DFT results

[DFT-PBEsol] In3GaP3As (Amm2, No. 38), +2% biaxial strain in the (001) plane: lowest optical phonon at the zone centre (negative if imaginary) = 50.71 cm⁻¹